With rev-vdW-DF2//r²SCAN+rVV10, we obtain for Si$_{2}$H$_{6}$ on Si(110) whose top Si atoms each carry one H (coverage 0.80 per nm², intact) (remark: not checked against measurements) a ΔE$_{ads}$ (negative means binding) of -0.25 eV.
Calculations on SF$_{4}$ on the bare (010) surface of orthorhombic NiSi (Pnma, b the shortest lattice parameter) (coverage 0.89 per nm², intact) with rev-vdW-DF2 (remark: not checked against measurements; the thin slab distorts; the surface is metastable, as it has a lower form; at best metastable, as a reacted form is lower in r2SCAN+rVV10) yield a ΔE$_{ads}$ (negative means binding) of -1.10 eV.
Calculations on CH$_{3}$C(CH$_{2}$)OH on the (0001) surface of ruthenium with r²SCAN+rVV10//rev-vdW-DF2 (remark: the same calculation in rev-vdW-DF2 missed its lab check) yield a binding energy to the surface (negative if bound) of -1.87 eV and a formation energy w.r.t. CH$_{4}$(g) + H$_{2}$O(g) + H$_{2}$(g) of 1.85 eV.
With optB88-vdW//rev-vdW-DF2, we obtain for C$_{2}$H$_{6}$ adsorbed on the Co/Si termination of CoSi(100) (remark: the same calculation in rev-vdW-DF2 missed its lab check) a binding energy to the surface (negative if bound) of -0.40 eV and a formation energy with CH$_{4}$(g) and H$_{2}$(g) as reference states of 0.31 eV.